Calculated properties

compound	system	method	remark	result
isolated slab with 8 metal-atom layers built from bulk ferroelectric Pca21 Hf₀.₅Zr₀.₅O₂ in the (011) orientation	spontaneous polarization along c, Hf/Zr/Hf/Zr plane sequence, top and bottom surfaces each with 3 HCl added per 37 Å²	PBEsol on r2SCAN+rVV10 geometries	not checked against measurements; includes the effect of the field from its faces' net charge; it may have no barrier to the lower form; only metastable	surface excess energy per unit area relative to the parent crystal and gaseous HCl at 0 K, averaged over both sides -0.134 J/m^2; relative energy (references: bulk monoclinic P21/c and free HCl, 0 K) 16.1 meV per cation
isolated slab with 6 metal-atom layers built from bulk ferroelectric Pca21 HfO₂ in the (001) orientation	polar c axis, 3 H₂O adsorbed on each surface per 26 Å² cell, surfaces labeled by the as-cut polarization	PBEsol on r2SCAN+rVV10 geometries	not checked against measurements; the film left that phase as it relaxed, and what it became depends on the search	surface excess energy per unit area relative to the parent crystal and gaseous H₂O at 0 K, averaged over both sides -0.608 J/m^2; relative energy (references: bulk monoclinic P21/c and free H₂O, 0 K) -105.8 meV per cation
6-cation-layer free-standing (0001) slab of hexagonal wurtzite AlN (P63mc)	(2×2) surface cell, NH₂⁻ on the positive face and H⁺ on the negative face, 1 of each added per 33 Å²	LDA on r2SCAN+rVV10 geometries	not checked against measurements; unsure, as the film's gap is nearly or fully closed in r2SCAN+rVV10; without spin, though a triplet is lower in r2SCAN+rVV10; includes the effect of the field from its faces' net charge; it may have no barrier to the lower form; only metastable	surface excess energy per unit area relative to the parent crystal and gaseous NH₃ at 0 K, averaged over both sides 2.413 J/m^2; energy relative to bulk wurtzite (P63mc) and isolated NH₃ at 0 K 418.2 meV per cation
2-cation-layer free-standing (001) slab of α-PbO₂-structured TiO₂ (Pbcn)	indices based on a 4.5 × 5.5 × 4.9 Å unit cell, bare surfaces	LDA on r2SCAN+rVV10 geometries	not checked against measurements; the film left that phase as it relaxed, and what it became depends on the search	surface excess energy per unit area relative to the parent crystal, averaged over both sides 1.054 J/m^2
cubic-derived (Fm-3m) ZrO₂ (100) film with 6 layers of metal ions and vacuum on both sides	with 1 adsorbed H₂O per face in a 26 Å² surface unit cell	r2SCAN+rVV10	not checked against measurements; the film left that phase as it relaxed, and what it became depends on the search	surface excess energy per unit area relative to the parent crystal and gaseous H₂O at 0 K, averaged over both sides 0.184 J/m^2; relative energy (references: bulk monoclinic P21/c and free H₂O, 0 K) 187.5 meV per cation